Computed values

According to r2SCAN meta-GGA, Ta on In's site in zinc-blende InP (space group F-43m) (neutral, 2 unpaired electrons) has a displacement of Ta from the lattice site of 0.00 Å.
According to ωB97X-D3(BJ), gaseous Hf(OSiH2OSiH2OH)Cp2Cl has a dipole moment of 5.31 D.
At the rev-vdW-DF2 level, SiF3_ads → SiF2_ads + F_ads on silicon-terminated Mo3Si(110) shows a Si-F distance in the transition state (breaking bond) of 2.72 Å, a magnitude of the transition state's imaginary frequency (rigid slab) of 37 cm-1, a net Bader charge on the adsorbate in the transition state of -0.85 e and a zero-point correction to the forward barrier of -0.03 eV.
At the r2SCAN meta-GGA level, the bcc Mo Σ5 (310)[001] symmetrical tilt grain boundary containing Mn (substituting for Mo, 1.27 solute atoms per nm²) (remark: the functionals differ on the solute's moment) shows a magnetic moment of the Mn solute of 3.21 μB.